Calculated properties

| Compound | Space group | System | Theory | Result |
|---|---|---|---|---|
| Sc3SiN | - | (100) film, about 9 Å thick (on the ordered crystal's own axes), with Lu for the outermost Sc | hybrid DFT (HSE06) | mean density of states in a window of roughly ±0.2 eV centred on E_F 0.626 states/eV per atom |
| HfSnPtS6 | P312, no. 149 | sheet, 1 layer thick | HISS | IP 7.55 eV |